Fe, (111)-oriented film, thickness ≈ 8 Å, Ni substituted for the outermost Fe by GGA-PBE => average nearest-neighbor distance 2.392 Å, distance between the outermost atomic planes 7.127 Å, substituent–host NN distance in the slab 2.320 Å
NbP2 (No. 12) by MS2 (remark: doubtful: it includes the strain energy of another functional's geometry) => formation energy -0.72 eV atom⁻¹
Hf3As2S3 (No. 189), (10-10) face, film thickness 12.3 Å by MACE-MPA-0 (machine-learned potential) => specific surface energy 1.37 J m⁻²
Ga4AlP2As3 (R3m), (11-20) surface, 3.9 Å film by PET-OMat-S+D3(BJ) (machine-learned potential) => specific surface energy 0.75 J m⁻²